First-principles data

Crystal & System & Theory & Remark & Gibbs free energy change for the reaction at 25 °C [kJ mol⁻¹] \\
\hline
H$_{2}$O$_{2}$ + Sc(OH)$_{2}$(OSc(OH)$_{2}$(H$_{2}$O))(H$_{2}$O) → Sc(OH)$_{2}$(OOH)(H$_{2}$O) + Sc(OH)$_{3}$(H$_{2}$O) in aqueous solution & non-ionized species at 1 mol·L⁻¹ in pure water, solvent not modeled explicitly & r²SCAN-D4/SMD//B3LYP-D4 & checked against only a few measurements & 19.3 \\
H$_{2}$O + GeH(GeH$_{3}$)(SiH$_{3}$)$_{2}$ reaction yielding GeH$_{4}$ + GeH(OH)(SiH$_{3}$)$_{2}$ in water & non-ionized species at 1 mol·L⁻¹ in pure water, solvent not modeled explicitly & r²SCAN-D4/SMD//B3LYP-D4 & checked against only a few measurements & 21.9 \\
NH$_{3}$ + SiBr(SiH$_{3}$)$_{3}$ reaction yielding HBr + Si(NH$_{2}$)(SiH$_{3}$)$_{3}$ in water & non-ionized species at 1 mol·L⁻¹ in pure water, solvent not modeled explicitly & ωB97M-V/C-PCM//B3LYP-D4 & checked against only a few measurements & 60.1 \\
the aqueous reaction HF + GeF(OH)2(OSiH3) → SiH3(OH) + GeF2(OH)2 & undissociated molecules at 1 mol/L in pure water, no explicit solvent & DLPNO-CCSD(T)/CBS//B3LYP-D4 plus ωB97M-V/SMD solvation & checked against only a few measurements; the continuum hydrates HF too weakly & -12.5 \\